First-principles data

BaCeAcN$_{3}$ in P2$_{1}$/m, #11
functional: r²SCAN + spin-orbit coupling
VB spin splitting: 0.00 meV
valence-band spin-splitting coefficient α: 0.00 eV Å
conduction band spin-splitting energy: 0.00 meV
conduction-band spin-splitting coefficient α: 0.00 eV Å